Crystal; Symmetry; System; Method; Remark; Result
wurtzite GaN; P6_3mc, hexagonal; vacancy-tin pair (Va(N)–Sn(Ga)), total magnetic moment 0 μB for q = +2 and 1 μB for q = +1; HISS; -; "mass-weighted displacement ΔQ between the charge states (+2/+1) 2.56 amu^½ Å; largest displacement of an atom between the charge states (+2/+1) 0.15 Å"
diamond cubic Si; -; zinc–vacancy pair (Va(Si)–Zn(Si)), M_tot = 1 μ_B at q = -1, M_tot = 2 μ_B at q = -2, metastable state at q = -2; HISS; "it has rearranged away from the named sites; the spin is unsure"; "mass-weighted displacement ΔQ between the charge states (-1/-2) 20.99 amu^½ Å; largest displacement of an atom between the charge states (-1/-2) 2.53 Å"
monoclinic HfO2; -; hydrogen-carbon pair (H(i)–C(O)), at the O site with 4 Hf neighbors (average distance 2.20 Å), spin moment 1 μB in the 0 charge state and 0 μB in the -1 charge state, with the 0 charge state in a metastable structure; HSE; one charge is never the lowest (negative U); "mass-weighted displacement ΔQ between the charge states (0/-1) 2.45 amu^½ Å; largest displacement of an atom between the charge states (0/-1) 0.21 Å"
Si2N2O; Cmc2_1, orthorhombic; vacant silicon site, M_tot = 0 μ_B at q = -2, M_tot = 1 μ_B at q = -3, metastable state at q = -3; HSE; -; "mass-weighted displacement ΔQ between the charge states (-2/-3) 4.15 amu^½ Å; largest displacement of an atom between the charge states (-2/-3) 0.80 Å"